At the SevenNet-l3i5 (machine-learned potential) level, Ni substituting for Co in TaCoGe in F-43m (1 in 8) shows a substitution energy of -0.17 eV.

According to PET-OMat-S+D3(BJ) (machine-learned potential), Cu on the Cd site (Cu_Cd) in orthorhombic CdS₃SeZn₃ in #28 (1/4 substitution) has a substitution energy of 1.01 eV.

According to PBEsol, Fe on the Mn site (Fe_Mn) in cubic Ge₆Ir₇Mn₄ in #229 (1/8 substitution) (remark: not the ground state) has a substitution energy of 0.71 eV.

At the LDA level, Si on the Ti site (Si_Ti) in cubic SnTi₃ in #221 (1/24 substitution) (remark: doubtful: it includes the strain energy of another functional's geometry) shows a substitution energy of -0.52 eV.

At the MACE-MPA-0 (machine-learned potential) level, Sb on the As site (Sb_As) in trigonal As₂BaO₈Zr in #147 (1/6 substitution) shows a substitution energy of 0.93 eV.

According to LDA, As substituting for Te in Ga2S2Te in I41md (1 in 6) (remark: doubtful: it includes the strain energy of another functional's geometry) has a substitution energy of 1.46 eV.

According to PBEsol, As on the Sn site (As_Sn) in trigonal PPd₆Sn₂ in #157 (1/12 substitution) has a substitution energy of 0.80 eV.

According to r2SCAN, C substituting for Ni in NiAl2O4 in I41/amd (1 in 4) (remark: doubtful: it includes the strain energy of another functional's geometry) has a substitution energy of 3.45 eV.

According to vdW-DF2, Cd on the In site (Cd_In) (8-fold site) in tetragonal In₄La₃Y in #123 (1/16 substitution) (remark: doubtful: it includes the strain energy of another functional's geometry) has a substitution energy of 0.16 eV.

According to PBEsol, Al on the Zn site (Al_Zn) in triclinic N₆Zn in #1 (1/4 substitution) (remark: doubtful: it relaxed to a cell whose proportions differ from the given one's by over 8%) has a substitution energy of -0.70 eV.

According to r2SCAN+D3(BJ), Zr on the Hf site (Zr_Hf) (next to 6 Se) in trigonal Hf₂SSe₃ in #156 (1/8 substitution) has a substitution energy of -0.02 eV.

According to HSE06, Al substituting for In in Ba2AuInO4 in P4/mmm (1 in 4) has a substitution energy of -3.70 eV.